DFT results

formula & space group & case & theory & remark & result \\
\hline
CrCa3N3(001) & #63 & 10.0 Å film & r2SCAN+rVV10 & doubtful: the cells may be in different spin or electronic states, so their differences needn't come from the stated change & magnetic moment 0.00 Bohr magnetons per atom \\
MoNb5Ti2 & #139 & Ta_Nb center (14-fold site), 1 in 20 & DFT-PBEsol & - & ΔE_sub 0.00 eV \\
AgMgCsS2 & #67 & - & DFT-r2SCAN & - & formation enthalpy -1.21 eV atom⁻¹ \\
Sn2RbKSO2 & #12 & - & DFT-HSE06 & - & mass density 3.750 g/cc; mean nearest-neighbour distance 2.421 Å; a-axis length 10.44 Å; unit cell dimension b 6.291 Å; c-axis lattice parameter 6.555 Å; conventional unit cell angle β 118.8 degrees \\
CuAu3Mg & #15 & Sn_Mg center, 1 in 6 & WC & - & DOS within ~0.4 eV of EF 0.281 states/eV per atom \\
CuZr4Se4S4 & #216 & - & DFT-HSE06 & - & DOS within ~0.4 eV of EF 0.263 states/eV per atom \\
Sr2UCuAgS5 & Cm & - & MACE-MPA-0 (machine-learned potential) & - & bulk elastic modulus 44 GPa \\
Ni6CoHf2(001) & #12 & 17.8 Å film & BLYP & - & work function φ 4.10 eV \\
CoPt4Ni3Si4 & Pm & neutral Si vacancy (next to 2 Co, 4 Ni and 3 Pt), 24-atom cell, from the pure elements & PET-MAD-S 1.6 (machine-learned potential) & - & E_f 2.42 eV \\
GaCo3Mg2(10-10) & #194 & 4.2 Å film & DFT-HSE06 & - & calculated band gap Eg 0.00 eV \\
Ni6MoHf & #187 & Co_Ni center (site 1 of 2), 1 in 18 & vdW-DF-cx & doubtful: it includes the strain energy of another functional's geometry & ΔE_sub 0.10 eV \\
Cd8La2LiZn & Pmm2 & - & vdW-DF2 & doubtful: it includes the strain energy of another functional's geometry & energy relative to the composition-weighted average of Cd4LaZn and Cd4LaLi in their Pmma forms 0.636 meV/atom \\